Q: What does r2SCAN give for an O atom (bonded to 3 In and 1 Zn; 3.91 Å from the defect) at interstitial H (charge -1; as H on metal; nearest metals Ga at 1.6 Å, In at 2.6 Å, Zn at 2.7 Å, In at 3.4 Å and Ga at 3.6 Å) in low-density amorphous structure of InGaZnO4 at 4.75 grams per cubic centimetre (remark: not checked against measurements; a learned potential made the glass; usually not the lowest form at this charge; without the cell's charged background, about 0.2 eV higher per unit of positive charge; with the core hole its sign may differ)?
A: The initial-state O 1s binding-energy shift (relative to its element's mean in the defect-free film) is 0.48 eV and the initial-state O 1s binding-energy shift (relative to the same atom without the defect) is -0.09 eV.